First-principles data

Within PBEsol+U, tetragonal Pb₂HfTiO₆ (P4/mmm) (P4/mmm order with 67% unlike pairs) (remark: doubtful: it includes the strain energy of another functional's geometry) is found to have an energy per atom referenced to the Fm3̄m atomic arrangement of 8.168 meV per atom.

tetragonal HfCo₂Ga (P4/mmm) was studied in DFT (r2SCAN) (remark: doubtful: it includes the strain energy of another functional's geometry), where its energy per atom referenced to the Fm3̄m atomic arrangement equals 157.3 meV per atom.

Within DFT (LDA), tetragonal Ba₂MgMoO₆ (P4/mmm) (P4/mmm order with 67% unlike pairs) (remark: doubtful: it includes the strain energy of another functional's geometry) is found to have an energy per atom referenced to the Fm3̄m atomic arrangement of 83.56 meV per atom.

Within SevenNet-0+D3(BJ) (machine-learned potential), Cs2KYBr6 (P4/mmm) (P4/mmm order with 33% unlike pairs) is found to have an energy per atom referenced to the Fm3̄m atomic arrangement of 103.9 meV per atom.